Calculated properties

| Compound | Symmetry | Method | Result |
|---|---|---|---|
| tantalum molybdenum nitride TaMoN<sub>2</sub> | P-6m2, hexagonal | DFT-r2SCAN | ΔH<sub>f</sub> -0.84 eV per atom |
| ruthenium palladium aluminum silicide RuPdAlSi | P4/mmm, tetragonal | DFT-r2SCAN | mean atomic volume 15.0 Å³/atom |
| ScGe<sub>5</sub>Nb<sub>18</sub>S<sub>36</sub> | P321, trigonal | DFT-r2SCAN | theoretical density 4.53 g/cm3; decomposition energy ΔE<sub>d</sub> (compound minus competing phases) 26 meV/atom; crystal binding energy relative to isolated atoms 5.27 eV per atom; DOS at E<sub>F</sub> 0.31 per eV per atom |
| barium tantalum oxide Ba<sub>8</sub>Ta<sub>16</sub>O<sub>31</sub> | I4/mmm, tetragonal | DFT-r2SCAN | theoretical E<sub>gap</sub> 0.00 eV |